Calculated properties

Q: What does RPBE//r2SCAN+rVV10 give for the reaction O-H* + InCl3 → O-InCl2* + HCl (first ligand exchange) on a-InGaZnO₄ surface with an areal OH density of 6.9 × 10¹⁴ cm⁻² (simulation cell of area 1.16 nm²) (remark: r2SCAN+rVV10 missed its lab check on barriers; a lower path may exist; one patch of a glass that a learned potential made)?
A: The activation energy from the adsorbed state is 1.07 eV, the transition-state energy relative to the separated reactants is 0.42 eV, the activation barrier for the reverse reaction, starting from the adsorbed products is 0.07 eV and the largest energy rise from any state to any later state along the reaction coordinate, including product desorption is 1.07 eV.

Task: estimate the RPBE//rev-vdW-DF2 result for the reaction cyclo[C(CHCH₃)CCHCHCH]* → cyclo[C(CCH₃)CCHCHCH]* + H* on Si-terminated NiSi₂(111) (remark: not checked against measurements).
Answer: surface reaction energy ΔE, each adsorbate in its own cell 0.37 eV

Task: estimate the RPBE result for Si substituting for Mo at the Σ3 (111)[1-10] symmetric tilt grain boundary in bcc Mo (boundary decorated with one Si atom per 0.17 nm², elongated along its normal at 0 K with the cross-section held fixed, bicrystal cell of 30 sites, smallest width 4.5 Å, interboundary distance 14 Å) (remark: not checked against measurements; usually a few % past an instability).
Answer: ideal tensile strength (maximum normal stress) 26.3 GPa

Task: estimate the PBE0-D3(BJ)//ωB97X-D3(BJ) result for the gas-phase dissociation GeCl2(NMe3) → GeCl2 + NMe3 (remark: not checked against measurements).
Answer: bond dissociation energy D_0 1.16 eV